{"compound": "Pb4SnSe4Te", "space_group": "No. 160", "method": "optB86b-vdW", "remark": "doubtful: the gap is so narrow that the bands may be inverted", "conduction-band effective mass [m_e]": 0.11}
{"compound": "Al2Ag2SO3", "space_group": "No. 7", "method": "DFT-PBEsol", "conduction-band effective mass [m_e]": 0.26}
{"compound": "GaNaFr2F6", "space_group": "No. 225", "method": "DFT-r2SCAN", "conduction-band effective mass [m_e]": 0.42}
{"compound": "ordered CrAl0.5Ga0.5S3", "space_group": "No. 8", "method": "optPBE-vdW", "conduction-band effective mass [m_e]": 1.04}
{"compound": "SnBa2S4", "space_group": "No. 11", "method": "DFT-r2SCAN", "conduction-band effective mass [m_e]": 0.52}
{"compound": "ordered Cd0.2Zn0.8S", "space_group": "No. 160", "method": "HISS", "conduction-band effective mass [m_e]": 0.21}
{"compound": "TlMgKF4", "space_group": "No. 107", "method": "DFT-r2SCAN", "conduction-band effective mass [m_e]": 0.60}
{"compound": "Ga6PAs4Sb", "space_group": "No. 25", "method": "DFT-PBEsol", "remark": "doubtful: the gap is so narrow that the bands may be inverted", "conduction-band effective mass [m_e]": 0.03}
{"compound": "NaAg3ZrSe4", "space_group": "P-43m", "method": "DFT-PBEsol", "conduction-band effective mass [m_e]": 0.25}
{"compound": "SrH4O2Br2", "space_group": "No. 12", "method": "MS0", "conduction-band effective mass [m_e]": 0.46}
{"compound": "half-Heusler SnCoV", "method": "TASK", "conduction-band effective mass [m_e]": 0.49}
{"compound": "Rb4HI3", "space_group": "No. 221", "method": "DFT-r2SCAN", "conduction-band effective mass [m_e]": 0.61}
{"compound": "RhFeF6", "space_group": "No. 148", "method": "DFT-PBEsol", "conduction-band effective mass [m_e]": 1.44}
{"compound": "ZnMg3CsPAs2", "space_group": "No. 25", "method": "DFT-r2SCAN", "conduction-band effective mass [m_e]": 0.29}
{"compound": "NbLuYAsO8", "space_group": "No. 119", "method": "DFT-r2SCAN", "conduction-band effective mass [m_e]": 0.66}
{"compound": "Zn2SrCl4F2", "space_group": "No. 12", "method": "DFT-r2SCAN", "conduction-band effective mass [m_e]": 0.46}